Calculated properties

[r2SCAN+rVV10] tetragonal HfO2:Y,V (P42/nmc, 3.12% Y and 3.12% V relative to all cations), stress-free, one quasi-random Hf30YVO64 cell (remark: the tetragonal cell is distorted, and is tetragonal only on average): mean Bader charge of Y = 2.26 e, mean Bader charge of Hf = 2.74 e, mean Bader charge of V = 2.32 e, mean Bader charge of O = -1.35 e
[r2SCAN+rVV10] Y-doped orthorhombic Pbcn HfO2 with 6.25% of cation sites doped and charge-compensating O vacancies on 1.56% of O sites, clamped to the polar phase's (001) plane at -3% biaxial strain, in its own lowest orientation, one quasi-random Hf30Y2O63 cell: mean Bader charge of Y = 2.25 e, mean Bader charge of Hf = 2.72 e, mean Bader charge of O = -1.37 e
[r2SCAN+rVV10] m-phase Hf0.5Zr0.5O2 (P21/c) containing yttrium at 9.38% and vanadium at 9.38% of all cations, stress-free, one quasi-random Hf13Zr13Y3V3O64 cell: mean Bader charge of Y = 2.23 e, mean Bader charge of Hf = 2.72 e, mean Bader charge of Zr = 2.68 e, mean Bader charge of V = 2.36 e, mean Bader charge of O = -1.31 e
[r2SCAN+rVV10] Y/P-codoped Hf0.5Zr0.5O2 in the antipolar Pbca phase, 6.25 cation% Y and 6.25 cation% P, stress-free, one quasi-random Hf14Zr14Y2P2O64 cell: mean Bader charge of Y = 2.26 e, mean Bader charge of Hf = 2.73 e, mean Bader charge of Zr = 2.69 e, mean Bader charge of P = 3.84 e, mean Bader charge of O = -1.38 e